DFT results

Formula, Symmetry, System, Method, Remark, Result
WSiC2, R3m, -, sX-LDA, -, theoretical E_gap 0.00 eV
AgInBr4, I-4, at 3 GPa, DFT-HSE06, without LO-TO splitting, maximum zone-center phonon frequency (no LO-TO splitting) 235 cm-1
trigonal N3Sc2Ti, P-3m1, -, r2SCAN+SOC, -, average volume per atom 10.6 Å3/atom
Ba2MgS3, P-3m1, -, mBEEF, -, directionally averaged hole effective mass (harmonic mean) 0.666 m0
orthorhombic Au3Ni3Pd2, C222, -, PET-OMat-S (machine-learned potential), -, bulk modulus 163 GPa
Cd3SnTe4, I-42m, -, DFT (LDA), -, average volume per atom 36.1 Å3/atom
Sc2HfN, Immm, -1.2% biaxial strain in the (001) plane, DFT (LDA), -, electronic DOS in a window of about ±0.2 eV centered on the Fermi energy 0.826 states/eV per atom; mean Fermi velocity ⟨vF⟩ 2.819 10⁵ m/s
YAlIn2N4, P-42m, -, DFT-r2SCAN, -, electron effective mass m* 0.20 m0